Calculated properties

Crystal  Space group  Case  Functional  Remark  Result
cubic GaNi4Zr  F-43m  -  HISS  -  average DOS within approximately ±0.4 eV of the Fermi level 0.541 states/eV per atom
VMn2Al5  I4/mmm  -  r²SCAN  doubtful  average DOS within approximately ±0.4 eV of the Fermi level 0.413 states/eV per atom; near-EF spin polarization -24.58 %; largest atomic spin magnetic moment 2.879 Bohr magnetons
Au8CuSn2  Immm  neutral Cu-on-Au antisite (12-fold site), 33-atom cell  GGA-PBEsol  -  average DOS within approximately ±0.4 eV of the Fermi level 0.311 states/eV per atom
FePtPd2Ni4  Pmmm  neutral Fe-on-Pt antisite, 32-atom cell  TM  -  average DOS within approximately ±0.4 eV of the Fermi level 0.982 states/eV per atom; near-EF spin polarization -54.43 %; net spin magnetic moment per cell 30.13 Bohr magnetons; largest atomic spin magnetic moment 3.102 Bohr magnetons
tetragonal Ga3InPt4Y2  P-4m2  -  MS-PBEl  -  average DOS within approximately ±0.4 eV of the Fermi level 0.474 states/eV per atom
CaNd2Ni4Ga2  C2/m  -  r2SCAN+SOC  -  average DOS within approximately ±0.4 eV of the Fermi level 0.821 states/eV per atom; largest atomic spin magnetic moment 2.877 Bohr magnetons; largest single-atom μ_orb (magnitude) 0.526 Bohr magnetons
Nb3In  Pm-3n  Cu substituting for Nb, 1 in 24  HISS  -  average DOS within approximately ±0.4 eV of the Fermi level 0.709 states/eV per atom
Nb5Ge  Cmmm  neutral Nb vacancy (site 2 of 3), 24-atom cell  GGA-PBEsol  -  average DOS within approximately ±0.4 eV of the Fermi level 0.924 states/eV per atom